crystal & symmetry & system & functional & estimated Ce³⁺ 5d→4f emission energy [eV] \\
\hline
Li$_2$SrCaGa$_2$N$_4$ & P2$_1$/c & - & an estimate of Ce³⁺'s light (r2SCAN+U ΔSCF and a learned potential's force constants, scaled to measurement) & 1.98 \\
NaLi$_2$SrCaPN$_4$ & P2$_1$ & site: Sr & an estimate of Ce³⁺'s light (r2SCAN+U ΔSCF and a learned potential's force constants, scaled to measurement) & 2.16 \\